Calculated properties

Sc2CdGa2 [P4/mbm]; DFT (PBEsol) (remark: without LO-TO splitting); maximum zone-center phonon frequency (no LO-TO splitting) 266 cm⁻¹
monoclinic Mg3Cd2HgTe6 [Cm]; PET-MAD-S 1.6 (machine-learned potential) (remark: without LO-TO splitting); maximum zone-center phonon frequency (no LO-TO splitting) 272 cm⁻¹
AgCuCoSn [Pmmm], +4.5% shear strain between [010] and [100]; DFT (r2SCAN) (remark: without LO-TO splitting); maximum zone-center phonon frequency (no LO-TO splitting) 225 cm⁻¹
cubic neptunium arsenide [Fm-3m]; hybrid DFT (HSE06) (remark: without LO-TO splitting); maximum zone-center phonon frequency (no LO-TO splitting) 189 cm⁻¹
Mg2PbHg4Se7 [R3m]; PET-OMat-S (machine-learned potential) (remark: without LO-TO splitting); maximum zone-center phonon frequency (no LO-TO splitting) 271 cm⁻¹
orthorhombic YCoMn [Pmma]; PET-OMat-S (machine-learned potential) (remark: without LO-TO splitting); maximum zone-center phonon frequency (no LO-TO splitting) 342 cm⁻¹
trigonal Sr2CN2Cl2 [P-3m1]; DFT (PBEsol) (remark: without LO-TO splitting); maximum zone-center phonon frequency (no LO-TO splitting) 2104 cm⁻¹
orthorhombic V11Mo [Immm]; DFT (PBEsol) (remark: without LO-TO splitting); maximum zone-center phonon frequency (no LO-TO splitting) 282 cm⁻¹
cubic Ba4AsSe3 [Pm-3m]; PET-MAD-S 1.6 (machine-learned potential) (remark: without LO-TO splitting); maximum zone-center phonon frequency (no LO-TO splitting) 127 cm⁻¹
rhombohedral Cd2Mg5S7 [R3m]; MACE-MPA-0 (machine-learned potential) (remark: without LO-TO splitting); maximum zone-center phonon frequency (no LO-TO splitting) 379 cm⁻¹
orthorhombic silver copper sulfide [Cmcm], (001) biaxial strain, ε = -1%; PBEsol+D3 (remark: doubtful: it relaxed to a cell whose proportions differ from the given one's by over 8%; without LO-TO splitting); maximum zone-center phonon frequency (no LO-TO splitting) 356 cm⁻¹
tetragonal LaScO [P4/nmm]; DFT (PBEsol) (remark: without LO-TO splitting); maximum zone-center phonon frequency (no LO-TO splitting) 406 cm⁻¹
hexagonal CaCuAs [P-6m2]; DFT (LDA) (remark: without LO-TO splitting); maximum zone-center phonon frequency (no LO-TO splitting) 257 cm⁻¹
Ni4Ru5Cu [P4/mmm]; DFT (PBEsol) (remark: without LO-TO splitting); maximum zone-center phonon frequency (no LO-TO splitting) 259 cm⁻¹
tetragonal ordered Ge0.5Si0.5O2 [I41md], (001) biaxial strain, ε = -3%; DFT (r2SCAN) (remark: without LO-TO splitting); maximum zone-center phonon frequency (no LO-TO splitting) 980 cm⁻¹
hexagonal In4SnC2Se [P-6m2]; PET-OMat-S (machine-learned potential) (remark: without LO-TO splitting); maximum zone-center phonon frequency (no LO-TO splitting) 377 cm⁻¹